First-principles data

diffusion of subsurface H toward the Si/Ti-terminated TiSi(210) surface, axes b < c < a, the most weakly bound atom of an adsorbed layer of 10.3 H atoms/nm² (10 per cell), with the others left on the surface, from its most stable site up to 2.15 Å deep to that on the surface by BEEF-vdW on rescaled rev-vdW-DF2 geometries (remark: not checked against measurements; the saddle leads to a state with another adatom moved) -> overall activation barrier Ea (not ZPE-corrected) 0.58 eV
inward diffusion of O at the Mo/Si-terminated tetragonal MoSi2(110) surface, 1.9 O atoms/nm², from its most stable site up to 2.15 Å deep to that 2.15 to 4.3 Å deep by r2SCAN+rVV10 on rescaled rev-vdW-DF2 geometries (remark: not checked against measurements; a host atom moved far off its site) -> overall activation barrier Ea (not ZPE-corrected) 2.57 eV
(100) surface of HfF4, ligand transfer F* + Sn(CH3)4 → CH3* + SnF(CH3)3, which hands CH3 to a top Hf atom (originally bonded to 6 F), 1.52 nm² slab cell by RPBE//r2SCAN+rVV10 (remark: r2SCAN+rVV10 missed its lab check on barriers; a more strongly bound state lies off this path) -> largest cumulative energy rise from any state to a later one on the reaction and desorption pathway 1.23 eV
H out-diffusion at the Ru(10-11) surface, subsurface (up to 2.15 Å deep) → surface, most stable site of each, for the weakest-bound H at 15.1 atoms/nm² (10/cell), others still adsorbed by r2SCAN+rVV10 on rescaled rev-vdW-DF2 geometries (remark: not checked against measurements; the saddle leads to a state with another adatom moved) -> overall activation barrier Ea (not ZPE-corrected) 0.46 eV
non-crystalline HfOF2, ligand transfer F* + SiHCl(CH3)2 → Cl* + SiHF(CH3)2, which hands Cl to a top Hf atom (originally bonded to 6 F), 1.39 nm² slab cell by ωB97M-V//r2SCAN+rVV10 (remark: r2SCAN+rVV10 missed its lab check on barriers; a higher saddle may lie on the way; a more strongly bound state lies off this path; one site of one small amorphous model; the barrier may be largely the molecule's release from another site) -> largest cumulative energy rise from any state to a later one on the reaction and desorption pathway 1.04 eV
surface-fluorinated monoclinic ZrO2(-111) (F coverage: 18.0 atoms/nm²), ligand transfer F* + Ga(CH3)3 → CH3* + GaF(CH3)2, which hands CH3 to a top Zr atom (originally bonded to 5 F and 3 O), 1.33 nm² slab cell by RPBE//r2SCAN+rVV10 (remark: r2SCAN+rVV10 missed its lab check on barriers; a lower path may exist; a more strongly bound state lies off this path; the starting site has a lower form; the surface is metastable, as it has a lower form) -> largest cumulative energy rise from any state to a later one on the reaction and desorption pathway 1.14 eV
inward diffusion of F at the Si-terminated IrSi(011) surface, axes b < a < c, 1.3 F atoms/nm², from its most stable site on the surface to that up to 2.15 Å deep by r2SCAN+rVV10 on rescaled rev-vdW-DF2 geometries (remark: not checked against measurements; the saddle leads to a state with a displaced host atom) -> overall activation barrier Ea (not ZPE-corrected) 5.96 eV
5-fold site of α-AlF3(01-12), ligand transfer F* + Al(C2H5)3 → C2H5* + AlF(C2H5)2, which hands C2H5 to a top Al atom (originally bonded to 5 F), 1.92 nm² slab cell by rev-vdW-DF2//r2SCAN+rVV10 (remark: r2SCAN+rVV10 missed its lab check on barriers; a higher saddle may lie on the way; a lower path may exist; a more strongly bound state lies off this path; the product has a lower form) -> largest cumulative energy rise from any state to a later one on the reaction and desorption pathway 2.85 eV
α-quartz SiO2(10-10) with 7.6 × 10¹⁴ vicinal silanols cm⁻², etch step (*O)3Si(OH) + HF(g) + NH3(g) → (*O)2SiF(OH) + *OH + NH3(g) (HF breaking the Si-O back bond, with NH3 as the proton's relay), A_cell = 1.31 nm² by r2SCAN+rVV10 (remark: this method missed its lab check on barriers; a better way to the gas may need less; a higher saddle may lie on the way; a proton is already shared or passed in the adsorbed state) -> max(E_later − E_earlier) over all pairs of states on the reaction pathway, desorption included 2.12 eV
inward diffusion of B at the Si-terminated MnP-type RhSi(011) surface, b < a < c setting, 1.3 B/nm², from the most stable surface site to the most stable site within 2.15 Å of the surface by r2SCAN+rVV10 on rescaled rev-vdW-DF2 geometries (remark: not checked against measurements) -> overall activation barrier Ea (not ZPE-corrected) 0.73 eV
monoclinic HfO2(-111) with hydroxyl coverages of 2.3 OH/nm² (terminal) and 2.3 OH/nm² (bridging), reaction O-H* + HfCl4 → O-HfCl3* + HCl (first ligand exchange), in-plane supercell area 1.31 nm² by HSE06-D3(BJ)//r2SCAN+rVV10 (remark: r2SCAN+rVV10 missed its lab check on barriers) -> max(Ej − Ei) over all states i and later states j of the reaction path, including the desorbed state 1.27 eV
fluorinated β-Ga2O3(010) with 11.6 F/nm², ligand transfer F* + PCl3 → Cl* + PFCl2, which hands Cl to a top Ga atom (originally bonded to 3 F and 2 O), 1.37 nm² slab cell by HSE06-D3(BJ)//r2SCAN+rVV10 (remark: r2SCAN+rVV10 missed its lab check on barriers; a more strongly bound state lies off this path; the surface is metastable, as it has a lower form) -> largest cumulative energy rise from any state to a later one on the reaction and desorption pathway 0.62 eV
F migration toward the Si-terminated (011) face of PtSi from below, lattice axes b < a < c, F coverage 5.1 nm⁻² (4 atoms per cell), most weakly bound adatom moved from its most stable site up to 2.37 Å deep to its most stable surface site, other adatoms remaining on the surface by rev-vdW-DF2 (remark: not checked against measurements; the saddle leads to a state with a displaced host atom) -> overall activation barrier Ea (not ZPE-corrected) 1.54 eV, zero-point energy (ZPE) contribution to the activation barrier -0.01 eV, pre-exponential factor k0 of the rate coefficient at 300 °C 4.2e+12 s⁻¹
diffusion of B toward the bulk at the stepped Rh(211) surface, B coverage 1.4 × 10¹⁴ cm⁻², on-surface → subsurface (to 2.15 Å depth), lowest-energy site for each by RPBE on rescaled rev-vdW-DF2 geometries (remark: not checked against measurements) -> overall activation barrier Ea (not ZPE-corrected) 1.01 eV
hydroxylated α-Al2O3(0001), with 15.3 bridging OH per nm², reaction O-H* + Sn(iPr)(NMe2)3 → O-Sn(iPr)(NMe2)2* + HNMe2 (first ligand exchange), A_cell = 1.37 nm² by rev-vdW-DF2//r2SCAN+rVV10 (remark: r2SCAN+rVV10 missed its lab check on barriers; includes a rearrangement after desorption; the saddle may be that of another motion) -> overall barrier Eb (biggest climb from any state to a downstream state, up to and including desorption) 0.62 eV
Si(110) with a monolayer of H (one on each outermost Si atom), etch step (*Si)(*SiH)2Si• + CCl4(g) → (*Si)(*SiH)2SiCl + CCl3(g) (the dangling bond taking Cl from CCl4), A_cell = 1.25 nm² by HSE06-D3(BJ)//r2SCAN+rVV10 (remark: this method missed its lab check on barriers; no saddle was found; semilocal DFT tends to lower or remove radicals' barriers; the barrier from the intact adsorbed state is unknown) -> max(E_later − E_earlier) over all pairs of states on the reaction pathway, desorption included 0.34 eV
inward diffusion of H at the Cu(100) surface, the most weakly bound atom of an adsorbed layer of 15.4 H atoms/nm² (9 per cell), with the others left on the surface, from its most stable site up to 2.15 Å deep to that 2.15 to 4.3 Å deep by rev-vdW-DF2 (remark: not checked against measurements; a host atom moved far off its site; metastable, as a structure with another adatom moved lies lower; the saddle leads to a state with another adatom moved) -> overall activation barrier Ea (not ZPE-corrected) 0.61 eV, zero-point energy (ZPE) contribution to the activation barrier 0.05 eV, pre-exponential factor k0 of the rate coefficient at 300 °C 6.1e+12 s⁻¹
a-Ta2O5 with 4.7 OH/nm², reaction O-Ti(NMe2)3* + H2O → O-Ti(NMe2)2(OH)* + HNMe2 (co-reactant's ligand exchange; following O-H* + Ti(NMe2)4 → O-Ti(NMe2)3* + HNMe2; the grafted Ti is bonded to two O and one OH of the surface), in-plane supercell area 1.27 nm² by HSE06-D3(BJ)//r2SCAN+rVV10 (remark: r2SCAN+rVV10 missed its lab check on barriers; a barrierless path may exist; a higher saddle may lie on the way; a lower path may exist; one patch of a glass that a learned potential made; other bonds change too; the path ends above the lowest product, and the step's own rise may be far lower) -> max(Ej − Ei) over all states i and later states j of the reaction path, including the desorbed state 0.63 eV
non-crystalline AlOF, ligand transfer F* + SiBr4 → Br* + SiFBr3, which hands Br to a top Al atom (originally bonded to 4 F and 2 O), 1.39 nm² slab cell by HSE06-D3(BJ)//r2SCAN+rVV10 (remark: r2SCAN+rVV10 missed its lab check on barriers; a lower path may exist; includes a rearrangement after desorption; one site of one small amorphous model; the barrier may be largely the molecule's release from another site; the starting site has a lower form) -> largest cumulative energy rise from any state to a later one on the reaction and desorption pathway 1.42 eV
diffusion of subsurface F toward the Al/Ru-terminated RuAl(110) surface, subsurface (up to 2.15 Å deep) → surface, most stable site of each, for the weakest-bound F at 5.3 atoms/nm² (4/cell), others still adsorbed by rev-vdW-DF2 (remark: not checked against measurements) -> overall activation barrier Ea (not ZPE-corrected) 0.01 eV, zero-point energy (ZPE) contribution to the activation barrier -0.02 eV, pre-exponential factor k0 of the rate coefficient at 300 °C 6.2e+12 s⁻¹
(0001) surface of GaN with an Cl : top-Ga ratio of 3 : 4, ligand transfer Cl* + H(Me2amd) → Me2amd* + HCl (Me2amd = N,N'-dimethylacetamidinate), which hands Me2amd to a top Ga atom (originally bonded to 3 N and 2 Cl), 1.05 nm² slab cell by RPBE//r2SCAN+rVV10 (remark: r2SCAN+rVV10 missed its lab check on barriers; a higher saddle may lie on the way; a lower path may exist; includes a rearrangement after desorption; the polar slab has an unscreened field; the saddle may be that of another motion) -> largest cumulative energy rise from any state to a later one on the reaction and desorption pathway 3.69 eV
pristine GaAs(110), etch step (*As)2(*AsBr)GaBr → the surface without it + GaBr(g) (GaBr leaving; once the site has reacted with 1 Br2), A_cell = 1.35 nm² by HSE06-D3(BJ)//r2SCAN+rVV10 (remark: not checked against measurements; a spin crossing wasn't calculated; it's only for a move to another site; the saddle may be that of another motion) -> max(E_later − E_earlier) over all pairs of states on the reaction pathway, desorption included 2.94 eV
ZnF2(110) + 1 ZnF2 unit, ligand transfer F* + SiCl2(CH3)2 → Cl* + SiFCl(CH3)2, which hands Cl to the added Zn atom (originally bonded to 5 F), 1.65 nm² slab cell by RPBE//r2SCAN+rVV10 (remark: r2SCAN+rVV10 missed its lab check on barriers; the product has a lower form) -> largest cumulative energy rise from any state to a later one on the reaction and desorption pathway 0.75 eV
inward hopping of N atoms at the NiSi(010) surface with Ni/Si termination, b < a < c setting, 1.7 N/nm², from the most stable surface site to the most stable site within 2.15 Å of the surface by rev-vdW-DF2 (remark: not checked against measurements; a whole plane shifted sideways, so it may depend on the slab's size) -> overall activation barrier Ea (not ZPE-corrected) 2.21 eV, zero-point energy (ZPE) contribution to the activation barrier -0.02 eV, pre-exponential factor k0 of the rate coefficient at 300 °C 7.2e+12 s⁻¹
inward diffusion of F at the Si-terminated ZrSi2(021) surface, axes c < a < b, 1.6 F atoms/nm², from its most stable site on the surface to that up to 2.58 Å deep by rev-vdW-DF2 (remark: not checked against measurements) -> overall activation barrier Ea (not ZPE-corrected) 2.84 eV, zero-point energy (ZPE) contribution to the activation barrier -0.01 eV, pre-exponential factor k0 of the rate coefficient at 300 °C 3.5e+12 s⁻¹
clean TiN(100) surface, etch step *Ti + *NH2 + HBr(g) → *Ti-Br + NH3(g) (HBr turning NH2 into NH3; once the site has reacted with 2 HBr), 1.16 nm² slab cell by rev-vdW-DF2//r2SCAN+rVV10 (remark: not checked against measurements; a barrierless path may exist; a higher saddle may lie on the way) -> largest cumulative energy rise from any state to a later one on the reaction and desorption pathway 0.92 eV
inward F diffusion at the RuSi(110) surface (CsCl structure, Ru/Si termination), most weakly bound F adatom at a coverage of 9.6 atoms/nm² (7 per cell), the rest remaining adsorbed, from its most stable surface site to its most stable subsurface site within 2.15 Å of the surface by r2SCAN+rVV10 on rescaled rev-vdW-DF2 geometries (remark: not checked against measurements; metastable, as a structure with another adatom moved lies lower; the saddle leads to a state with a displaced host atom) -> overall activation barrier Ea (not ZPE-corrected) 4.24 eV
B migration (inward) at NiSi2(111) (Si termination), B coverage 2.0 × 10¹⁴ cm⁻², on-surface → subsurface (to 2.58 Å depth), lowest-energy site for each by r2SCAN+rVV10 on rescaled rev-vdW-DF2 geometries (remark: not checked against measurements; a lower route may have been missed; the saddle leads to a state with a displaced host atom) -> overall activation barrier Ea (not ZPE-corrected) 1.16 eV
Ge(110), with one F on each top Ge atom, etch step (*Ge)GeF3 + F(g) → *Ge• + GeF4(g) (F• breaking the last Ge-Ge back bond; once the site has reacted with 2 F2), 1.36 nm² cell by HSE06-D3(BJ)//r2SCAN+rVV10 with a ωB97M-V cluster correction (remark: r2SCAN+rVV10 missed its lab check on barriers; no saddle was found; other bonds change too; semilocal DFT tends to lower or remove radicals' barriers) -> largest cumulative energy rise from any state to a later one on the reaction and desorption pathway 0.42 eV
(100) crystal plane of beta-phase ZrF4, as a surface, ligand transfer F* + Al(CH3)2(OCH3) → OCH3* + AlF(CH3)2, which hands OCH3 to a top Zr atom (originally bonded to 6 F), 1.54 nm² slab cell by ωB97M-V//r2SCAN+rVV10 (remark: r2SCAN+rVV10 missed its lab check on barriers; a higher saddle may lie on the way; a lower path may exist; a more strongly bound state lies off this path) -> largest cumulative energy rise from any state to a later one on the reaction and desorption pathway 1.84 eV
N migration (inward) at NbSi2(10-12) (Si termination), 9.8 at./nm² of adsorbed N (10 per simulation cell), weakest-bound atom migrating from the shallower (≤ 2.15 Å) to the deeper (2.15–4.3 Å) subsurface region, most stable site in each, others as surface spectators by rev-vdW-DF2 (remark: not checked against measurements; the layer reconstructs the surface, and other reconstructions may be lower) -> overall activation barrier Ea (not ZPE-corrected) 1.93 eV, zero-point energy (ZPE) contribution to the activation barrier -0.05 eV, pre-exponential factor k0 of the rate coefficient at 300 °C 1e+13 s⁻¹
inward diffusion of F at the stepped Ir(211) surface, the most weakly bound atom of an adsorbed layer of 9.6 F atoms/nm² (7 per cell), with the others left on the surface, from its most stable site up to 2.15 Å deep to that 2.15 to 4.3 Å deep by BEEF-vdW on rescaled rev-vdW-DF2 geometries (remark: not checked against measurements; metastable, as a structure with a displaced host atom lies over 1 eV lower; a lower minimum on the outer side makes the barrier from there higher; the saddle leads to a state with a displaced host atom) -> overall activation barrier Ea (not ZPE-corrected) 0.73 eV